Simulation summary

B2GP-PLYP-D3(BJ)//ωB97X-D3(BJ) gives the gas-phase dissociative ionization e⁻ + SiH3CH2SiH2Me → SiH3CH2SiH2 + CH3⁺ + 2 e⁻ (parent molecule: 1,3-disilabutane) (remark: not checked against measurements) a thermochemical threshold at 0 K of 13.48 eV.
ωB97M-V//ωB97X-D3(BJ) gives the gas-phase dissociative ionization e⁻ + Sn(O)Me2 → SnMe2⁺ + O + 2 e⁻ (remark: not checked against measurements) a thermochemical threshold at 0 K of 11.21 eV.
PBE0-D3(BJ)//ωB97X-D3(BJ) predicts that the gas-phase dissociative electron attachment e⁻ + RuCl3Br → RuCl2Br + Cl⁻ (remark: not checked against measurements; a ground state's spin is unsure) has a thermochemical threshold at 0 K of -1.09 eV.
ωB97M-V//ωB97X-D3(BJ) gives the gas-phase dissociative ionization e⁻ + SiF3(OAc) → SiF2(OAc)⁺ + F + 2 e⁻ (remark: not checked against measurements) a thermochemical threshold at 0 K of 13.32 eV.
PBE0-D3(BJ)//ωB97X-D3(BJ) gives the reaction TaOI₂(g) + e⁻ → TaOI⁺(g) + I⁻(g) + e⁻ (remark: not checked against measurements) a thermochemical threshold at 0 K of 8.50 eV.
B2GP-PLYP-D3(BJ)//ωB97X-D3(BJ) gives the CrF₂ + O⁻ channel of DEA to gaseous CrOF₂ (remark: not checked against measurements; spin-contaminated) a thermochemical threshold at 0 K of 3.26 eV.
CCSD(T)//ωB97X-D3(BJ) predicts that the gas-phase dissociative ionization e⁻ + (SiMeCl2)2 → CH3SiClSiCl2CH3 + Cl⁺ + 2 e⁻ (parent molecule: 1,1,2,2-tetrachloro-1,2-dimethyldisilane) (remark: not checked against measurements) has a thermochemical threshold at 0 K of 17.62 eV.
CCSD(T)//ωB97X-D3(BJ) predicts that gas-phase SiH₂⁺ production via e⁻ + SiH₂(AsH₃) → SiH₂⁺ + AsH₃ + 2e⁻ (remark: not checked against measurements) has a thermochemical threshold at 0 K of 9.83 eV.
r²SCAN-D4//ωB97X-D3(BJ) gives gas-phase Cl⁺ formation via e⁻ + CCl → C + Cl⁺ + 2e⁻ (remark: not checked against measurements) a thermochemical threshold at 0 K of 17.33 eV.
PBE0-D3(BJ)//ωB97X-D3(BJ) gives the gas-phase dissociative ionization e⁻ + ZrCp(NMe2) → Zr(NMe2)⁺ (rearranged) + Cp + 2 e⁻ (remark: not checked against measurements) a thermochemical threshold at 0 K of 10.07 eV.
PBE0-D3(BJ)//ωB97X-D3(BJ) predicts that the HfCl₂(O₂CH) + Cl⁻ channel of DEA to gaseous HfCl₃(O₂CH) (remark: not checked against measurements) has a thermochemical threshold at 0 K of 1.61 eV.
B2GP-PLYP-D3(BJ)//ωB97X-D3(BJ) predicts that the gas-phase dissociative electron attachment e⁻ + SiBr(NMe2)3 → Si(NMe2)3⁻ + Br (remark: not checked against measurements) has a thermochemical threshold at 0 K of 3.43 eV.
CCSD(T)//ωB97X-D3(BJ) gives the gas-phase dissociative electron attachment e⁻ + SiMe2(iBu) → SiMe2⁻ + iBu (remark: not checked against measurements) a thermochemical threshold at 0 K of 2.11 eV.
ωB97M-V//ωB97X-D3(BJ) predicts that the gas-phase dissociative ionization e⁻ + SnCl4(PMe3) → SnCl3(PMe3)⁺ + Cl + 2 e⁻ (remark: not checked against measurements) has a thermochemical threshold at 0 K of 9.64 eV.
PBE0-D3(BJ)//ωB97X-D3(BJ) predicts that the gas-phase dissociative electron attachment e⁻ + Ge(vinyl) → Ge⁻ + C2H3 (remark: not checked against measurements) has a thermochemical threshold at 0 K of 1.70 eV.
ωB97M-V//ωB97X-D3(BJ) predicts that the gas-phase dissociative electron attachment e⁻ + SiF2(SMe) → SiF2 + SMe⁻ (remark: not checked against measurements) has a thermochemical threshold at 0 K of -0.34 eV.
PBE0-D3(BJ)//ωB97X-D3(BJ) gives the Al(CF₃) + Cl⁻ channel of DEA to gaseous Al(CF₃)Cl (remark: not checked against measurements) a thermochemical threshold at 0 K of 0.02 eV.
B2GP-PLYP-D3(BJ)//ωB97X-D3(BJ) gives the gas-phase ion-pair formation e⁻ + Ir(NMe2)3 → Ir(NMe2)2⁺ + NMe2⁻ + e⁻ (remark: not checked against measurements; a ground state's spin is unsure) a thermochemical threshold at 0 K of 9.84 eV.
ωB97M-V//ωB97X-D3(BJ) gives the gas-phase dissociative ionization e⁻ + PH(OMe) → PH + OCH3⁺ (rearranged) + 2 e⁻ (remark: not checked against measurements) a thermochemical threshold at 0 K of 10.54 eV.
r²SCAN-D4//ωB97X-D3(BJ) gives Fe(CO)(NO)₂⁻ formation from gaseous Fe(CO)₂(NO)₂ by electron-induced dipolar dissociation with loss of CO⁺ (remark: not checked against measurements) a thermochemical threshold at 0 K of 13.82 eV.
CCSD(T)//ωB97X-D3(BJ) gives the gas-phase dissociative ionization e⁻ + ReO(OMe) → Re(OMe) + O⁺ + 2 e⁻ (remark: not checked against measurements; some of this molecule's thresholds have a large triples correction) a thermochemical threshold at 0 K of 20.54 eV.
B2GP-PLYP-D3(BJ)//ωB97X-D3(BJ) gives electron ionization of gaseous Zr(SiH₃)₄ with neutral loss of Zr(SiH₃)₃ to leave SiH₃⁺ and 2 free electrons (remark: not checked against measurements) a thermochemical threshold at 0 K of 10.40 eV.
ωB97M-V//ωB97X-D3(BJ) predicts that dissociative electron attachment to gas-phase AsClBr yielding AsCl⁻ + Br (remark: not checked against measurements) has a thermochemical threshold at 0 K of 1.23 eV.
r²SCAN-D4//ωB97X-D3(BJ) predicts that the gas-phase ion-pair formation e⁻ + Ge(OH)(Me-amd) → Ge(OH)⁺ + Me-amd⁻ + e⁻ (Me-amd: N,N'-dimethylacetamidinato) (remark: not checked against measurements) has a thermochemical threshold at 0 K of 8.93 eV.